With r2SCAN on HSE06 geometries, we obtain for the Si$_{\mathrm{Al}}$–Hf$_{\mathrm{Al}}$ pair in θ-Al$_2$O$_3$ in C2/m (charge -1, spin 1/2, on the Al site with 4 O at a mean 1.77 Å and the Al site with 6 O at a mean 1.93 Å, about Cs symmetry, nucleus: O with 2 Al at 1.76 to 1.78 Å and 1 Hf at 2.04 Å, 2.04 Å from the atom with the most spin, mean of 2 alike) a ¹⁷O quadrupole coupling constant of -1.67 MHz and a Voronoi atomic spin population ρ of 0.067 electrons.
Calculations on Sc on Hf's site next to W on Hf's site in monoclinic HfO2 in P21/c (charge +2, spin 1/2, about C1 symmetry, nucleus: O with 1 W at 1.98 Å, 1 Hf at 2.10 Å and 1 Sc at 2.10 Å, 2.75 Å from the atom with the most spin) with r2SCAN on HSE06 geometries yield a ¹⁷O quadrupole coupling constant of -2.78 MHz and a Voronoi atomic spin population ρ of 0.037 electrons.